Within r²SCAN, NbC in contact with AlN(000-1) is found to have an interface energy E_int of 1.37 J m⁻².

HfSi2 in contact with InAs(100) was studied in r²SCAN, where its interface energy E_int equals 0.18 J m⁻².

Er in contact with 6H-SiC(0001) was studied in r²SCAN, where its interface energy E_int equals 0.90 J m⁻².

Within r²SCAN, HfGe2 on Si(001) is found to have an interface energy E_int of 0.67 J m⁻².

Mo2N on GaP(001) was studied in r²SCAN, where its interface energy E_int equals 1.26 J m⁻².

Ir in contact with BAs(110) was studied in r²SCAN, where its interface energy E_int equals 1.07 J m⁻².

Within r²SCAN, ZrAl3 in contact with InAlP2(110) is found to have an interface energy E_int of 0.58 J m⁻².

Within r²SCAN, Ti3Cu4 on GaP(001) is found to have an interface energy E_int of -0.41 J m⁻².

Pd in contact with SiGe(100) was studied in r²SCAN, where its interface energy E_int equals -3.49 J m⁻².

TaNi2Ga on ZnO(0001) was studied in r²SCAN, where its interface energy E_int equals -0.80 J m⁻².

Sn4As3 in contact with 6H-SiC(000-1) was studied in r²SCAN, where its interface energy E_int equals 1.52 J m⁻².

Tb on ZnSe(110) was studied in r²SCAN, where its interface energy E_int equals -2.98 J m⁻².

Within r²SCAN, Mo2B in contact with AlN(0001) is found to have an interface energy E_int of 3.01 J m⁻².

Within r²SCAN, Ti3Pt5 in contact with diamond(110) is found to have an interface energy E_int of 3.96 J m⁻².

ScPt3 in contact with AlGaSb2(110) was studied in r²SCAN, where its interface energy E_int equals 0.35 J m⁻².

Within r²SCAN, ScNiGa2 on diamond(111) is found to have an interface energy E_int of 3.31 J m⁻².

Within r²SCAN, Zr2Rh in contact with 6H-SiC(000-1) is found to have an interface energy E_int of 0.90 J m⁻².

Ti2Cu3 in contact with c-BN(001) was studied in r²SCAN, where its interface energy E_int equals 2.99 J m⁻².

Within r²SCAN, YIr in contact with CdS(000-1) is found to have an interface energy E_int of -1.23 J m⁻².

Eu in contact with 6H-SiC(000-1) was studied in r²SCAN, where its interface energy E_int equals 0.77 J m⁻².

ScCo in contact with BAs(001) was studied in r²SCAN, where its interface energy E_int equals 0.13 J m⁻².

Sc5Sn3 in contact with InP(100) was studied in r²SCAN, where its interface energy E_int equals -0.94 J m⁻².

Within r²SCAN, AuAl2 in contact with AlN(0001) is found to have an interface energy E_int of 2.12 J m⁻².

Y2Au on Si(111) was studied in r²SCAN, where its interface energy E_int equals 0.03 J m⁻².

Within r²SCAN, TiPt3 in contact with BAs(001) is found to have an interface energy E_int of 1.27 J m⁻².

VNi3 in contact with H-terminated diamond(111) was studied in r²SCAN, where its interface energy E_int equals 1.33 J m⁻².

ErSi in contact with O-terminated diamond(110) was studied in r²SCAN, where its interface energy E_int equals -3.45 J m⁻².

Within r²SCAN, Nb4N5 in contact with SiGe(100) is found to have an interface energy E_int of 1.66 J m⁻².

Within r²SCAN, TiSi in contact with InGaP2(001) is found to have an interface energy E_int of 0.34 J m⁻².

Within r²SCAN, Dy in contact with 3C-SiC(110) is found to have an interface energy E_int of 0.69 J m⁻².

YRh2 on GaP(001) was studied in r²SCAN, where its interface energy E_int equals -0.47 J m⁻².

Lu on Ga2AsP(110) was studied in r²SCAN, where its interface energy E_int equals -4.02 J m⁻².